Formula  Space group  Case  Functional  Remark  γ_surf [J/m2]
YAgCdF6  P-6  (10-10) surface  r2SCAN meta-GGA  may be polar  0.70
Zn3CdAs2Cl2  Pmc2_1, no. 26  (102)-oriented surface  r2SCAN+rVV10  -  0.48